MoHfSe2Te2 (P3m1) by hybrid DFT (HSE06) (remark: doubtful: it includes the strain energy of another functional's geometry) -> ΔH$_{f}$ -0.67 eV/atom
BaCu$_{2}$ (P6/mmm) by RPA@r2SCAN -> ΔH$_{f}$ -0.05 eV/atom